Computed values

low-cristobalite AlPO4 / r²SCAN0 / magnetic moment 0.0 μB per atom
LaOs4B4 in F-43m / PBE / magnetic moment 0.0 μB per atom
CaRu2Ge2 in I4/mmm / r²SCAN / magnetic moment 0.0 μB per atom
Sc2AlGe2 in C2/m / r²SCAN / magnetic moment 0.0 μB per atom